Calculated properties

According to r²SCAN, Al₅Fe in I4/mcm has a bulk modulus of 96 GPa.

At the r²SCAN level, CaDy2Te4 in C2/m shows a bulk modulus of 30 GPa.

According to r²SCAN, ZnBa₃O₄ in Pnma has a bulk modulus of 69 GPa.

According to r2SCAN+rVV10, InTeS in P2₁/c has a bulk modulus of 17 GPa.

According to r2SCAN+rVV10, Mg₄Te₃Se in P4̄3m has a bulk modulus of 41 GPa.

At the r²SCAN level, Sn₃La₅Ca in Pnma shows a bulk modulus of 39 GPa.

At the r2SCAN+rVV10 level, TiHf₇O₁₆ in P1 shows a bulk modulus of 194 GPa.

According to GGA-PBEsol, TaZrSi in Pnma has a bulk modulus of 173 GPa.

According to r2SCAN+rVV10, GdSiI in P3̄m1 has a bulk modulus of 34 GPa.

At the r²SCAN level, Ba3PdCd3 in C2/m shows a bulk modulus of 26 GPa.

At the r²SCAN level, Be35MnSe36 in Cm shows a bulk modulus of 59 GPa.

At the r²SCAN level, NbCoSn in F-43m shows a bulk modulus of 169 GPa.

At the r²SCAN level, Ta₂La₂BaN₆ in I4/mmm shows a bulk modulus of 135 GPa.

At the r2SCAN+U level, dichromium pentafluoride (Cr₂F₅) in C2/c shows a bulk modulus of 48 GPa.

According to r²SCAN, Pt₁₂Mn₃Ta in P4/mmm has a bulk modulus of 238 GPa.

According to r²SCAN, InZnCu₆ in Pmm2 has a bulk modulus of 137 GPa.

At the r²SCAN level, Sc5TiN6 in C2/m shows a bulk modulus of 227 GPa.

According to r2SCAN+rVV10, AlInSe₃ in P6₁ has a bulk modulus of 33 GPa.

According to r²SCAN, Ni₄Cu₃LaO₁₂ in Im3̄ has a bulk modulus of 217 GPa.

According to r2SCAN+rVV10, Sc₇SbS₅ in Cmcm has a bulk modulus of 101 GPa.

At the r²SCAN level, Fe₉Ti₂Er in R3̄m shows a bulk modulus of 144 GPa.

At the r2SCAN+rVV10 level, Ir₂LaB₂ in Fddd shows a bulk modulus of 202 GPa.

At the r²SCAN level, Sc5As4S in Immm shows a bulk modulus of 94 GPa.

According to r²SCAN, In₃Sc₇N₂ in Cmmm has a bulk modulus of 97 GPa.

At the r2SCAN+rVV10 level, cubic triberyllium dinitride shows a bulk modulus of 228 GPa.

According to r²SCAN, Nb₃TiN₆ in P2₁/m has a bulk modulus of 261 GPa.

According to r²SCAN, Ba4Bi2O in I4mm has a bulk modulus of 32 GPa.

At the r²SCAN level, Zr2Cu in C2/m shows a bulk modulus of 109 GPa.

According to r²SCAN, GaSc₆Si₂ in Immm has a bulk modulus of 81 GPa.

At the r2SCAN+rVV10 level, Li2HfTeO6 in R3 shows a bulk modulus of 142 GPa.

According to r²SCAN, LaSeS in P2₁/c has a bulk modulus of 70 GPa.

At the r²SCAN level, AlGaN₂ in Pna2₁ shows a bulk modulus of 204 GPa.